Calculations on an Ag(001) coating on HfO2(111) (baddeleyite structure) with r2SCAN+rVV10 (remark: this method failed a lab check: a work of adhesion's change between two substrates) yield a work of separation (WoS) of 0.72 J/m2, a work of adhesion (capped at twice the metal surface energy) of 0.72 J/m2 and a contact angle of 116 °. With r2SCAN+rVV10, we obtain for a CdSnP2(100)/FeAs2(101) stack a work of interfacial separation of 1.55 J/m2, a shortest interfacial contact distance of 2.21 Å and a dipole-induced potential shift at the interface of 0.05 eV. With r2SCAN+rVV10, we obtain for I4/mmm Ba2PbO4(001) on P63mc BeO(10-10) a work of interfacial separation of 1.47 J/m2, a shortest interfacial contact distance of 1.66 Å and a dipole-induced potential shift at the interface of -2.78 eV. With r2SCAN+rVV10, we obtain for a KMnF3(100)/TaRuSb(100) stack a work of interfacial separation of 1.34 J/m2, a shortest interfacial contact distance of 2.03 Å and a dipole-induced potential shift at the interface of -0.81 eV.